Calculated properties

r²SCAN run on K2TlAsCl6 (R3, No. 146) finished: mean atomic volume = 31.5 Å3/atom
PET-MAD-S 1.6 (machine-learned potential) run on Mo2Ge (P4/nmm, No. 129) finished: heat of formation = 0.06 eV atom⁻¹
HISS run on VRuCo2 (P4/mmm) finished: Θ_D (elastic) = 608.4 K
PBEsol on HSE06 bands with spin–orbit coupling run on Ga3NP2 (I-4m2, No. 119), -2% uniaxial strain along [001] finished: 300 K electron mobility averaged over x, y and z = 1731 cm² V⁻¹ s⁻¹, electron mobility along the stress direction at room temperature = 2077 cm² V⁻¹ s⁻¹, average μ_e perpendicular to the stress direction at room temperature = 1558 cm² V⁻¹ s⁻¹, μ_p at room temperature (isotropic average) = 199.6 cm² V⁻¹ s⁻¹, hole mobility along the stress direction at room temperature = 147.2 cm² V⁻¹ s⁻¹, average hole mobility perpendicular to the stress at room temperature = 225.7 cm² V⁻¹ s⁻¹
SCAN+rVV10 run on CaPtTe (I4_1md, No. 109) finished: heat of formation = -1.15 eV atom⁻¹
PBEsol run on MoCd4 (Im-3m) finished: heat of formation = 0.69 eV atom⁻¹
HSE06 run on CuSnAs2 (I-42d, No. 122) finished: heat of formation = 0.00 eV atom⁻¹
vdW-DF3-opt1 run on HfSe (I41md), on the lattice of HfS finished: calculated VBM–CBM gap = 0.00 eV
r²SCAN run on In2Ga3AsBi4 (R3m), on the lattice of In2Al3AsBi4 finished: frequency of the lowest Γ-point optical mode (negative values denote imaginary frequencies) = 21.50 cm-1
PET-MAD-S 1.6 (machine-learned potential) run on LaYAgZn (P4mm, No. 99) finished: bulk elastic modulus = 54 GPa
PET-OMat-S (machine-learned potential) run on Rh4IrAl5 (P4/mmm, No. 123) finished: frequency of the lowest Γ-point optical mode (negative values denote imaginary frequencies) = 68.43 cm-1
HSEsol run on Ti2GeSi2 (Immm), on the lattice of Ti2PtSi2 finished: calculated VBM–CBM gap = 0.00 eV
r²SCAN run on LuCu2GaS4 (I-4, No. 82) finished: heat of formation = -1.05 eV atom⁻¹
r²SCAN run on A15 Ta3Au (Pm-3n, No. 223), +0.5% biaxial strain in the (001) plane finished: frequency of the lowest Γ-point optical mode (negative values denote imaginary frequencies) = 74.08 cm-1
SevenNet-l3i5 (machine-learned potential) run on AgAuCdGeTe4 (I-4, No. 82) finished: Θ_D (elastic) = 134.4 K
BEEF-vdW run on ZrW2AlC2 (P6_3/mmc, No. 194), on the lattice of ZrTa2AlC2 finished: average DOS within approximately ±0.4 eV of the Fermi level = 0.521 states/eV per atom
r²SCAN run on ZrTiZn (P4/nmm, No. 129) finished: heat of formation = -0.18 eV atom⁻¹
AM05 run on FeGe2 (I4/mcm), at 3 GPa finished: net magnetic moment μ = 0.37 μB per atom
r²SCAN run on AgMg2AlTe4 (I-42m), at 1.5 GPa finished: low-frequency dielectric constant = 8.0
HSE06 run on ZnCdSe2 (P4/mmm) finished: average DOS within approximately ±0.2 eV of the Fermi level = 0.197 states/eV per atom, mean Fermi velocity ⟨v_F⟩ = 3.188 10⁵ m/s
PET-OMat-S (machine-learned potential) run on β-elemental tin (remark: without LO-TO splitting) finished: maximum zone-center phonon frequency (no LO-TO splitting) = 114 cm-1 [experiment: highest zone-centre phonon 126.6 cm⁻¹ (β-Sn, Γ5 mode, zero-pressure value of fit to pressure data, Raman spectroscopy)]
rVV10 run on hafnium(IV) selenide (HfSe2) (R-3m, No. 166) finished: frequency of the lowest Γ-point optical mode (negative values denote imaginary frequencies) = 83.50 cm-1
PBEsol+D3 run on Mg2SiSe4 (I-42m) (remark: doubtful: it relaxed to a cell whose proportions differ from the given one's by over 8%) finished: heat of formation = -0.90 eV atom⁻¹
PBEsol run on lutetium monotelluride (LuTe) (P-6m2, No. 187) finished: calculated VBM–CBM gap = 0.00 eV
r²SCAN+rVV10 run on Y3Ni2CuAl3 (P-62m, No. 189) finished: average DOS within approximately ±0.2 eV of the Fermi level = 0.635 states/eV per atom
rev-vdW-DF2 run on tetragonal yttrium dicarbide (I4/mmm, No. 139), +2% biaxial strain in the (001) plane finished: average DOS within approximately ±0.2 eV of the Fermi level = 0.261 states/eV per atom, mean Fermi velocity ⟨v_F⟩ = 9.216 10⁵ m/s, strain energy per atom = 8.560 meV per atom, average in-plane stress (tensile positive) = 4.747 GPa
PET-MAD-S 1.6 (machine-learned potential) run on MgHgSi2Sb4 (I-4) finished: Voigt–Reuss–Hill shear modulus = 21.71 GPa, isotropic Young's modulus in the Voigt–Reuss–Hill (VRH) scheme = 56.50 GPa, C11 = 69.96 GPa, C12 = 37.85 GPa, C13 = 38.11 GPa, C33 = 60.22 GPa
r²SCAN+D3(BJ) run on HfSn2Se6 (R-3), +3.6% uniaxial strain along [11-20], other dimensions held (remark: without LO-TO splitting) finished: maximum zone-center phonon frequency (no LO-TO splitting) = 230 cm-1
rev-vdW-DF2 run on β-strontium carbodiimide finished: orientationally averaged effective hole mass (harmonic average) = 0.856 m_e
r²SCAN run on Na2AgTlBr5Cl (P1, No. 1) finished: highest Γ-point phonon frequency of the simulation cell = 183.6 cm-1, excess enthalpy over a mechanical mixture of R3 Na2AgTlCl6 and R3 Na2AgTlBr6 = 2.264 meV per atom
LAK run on TaMoN2 (Cmc2_1, No. 36) (remark: doubtful: it includes the strain energy of another functional's geometry) finished: heat of formation = -0.78 eV atom⁻¹
r²SCAN run on AgAlS2 (R-3m), +1% biaxial strain in the (0001) plane finished: strain energy per atom = 1.689 meV per atom, average in-plane stress (tensile positive) = 1.430 GPa